Computed values

## ZrPtSi in F-43m, neutral Li interstitial, 24-atom cell, from the pure elements
PET-OMat-S+D3(BJ) (machine-learned potential) results
defect formation energy: -0.3 eV